An O atom (bonded to 2 In and 2 Zn; 2.68 Å from the defect) at an O vacancy holding one H (charge -1; as H on metal; the missing O was bonded to 1 In, 1 Ga and 1 Zn; nearest metals Ga at 1.8 Å, Zn at 2.1 Å, In at 2.3 Å, Zn at 2.9 Å and Zn at 3.2 Å) in InGaZnO4 in a low-density amorphous state at 5.24 g/cm³ was studied in HSE06 on r2SCAN geometries (remark: such values missed their lab check; a learned potential made the glass; it may ionize in a larger cell; metals trap two of the electrons, and in HSE06 such forms are almost never as stable as charge +1), where its quadrupole coupling C_Q of ¹⁷O equals 2.50 MHz.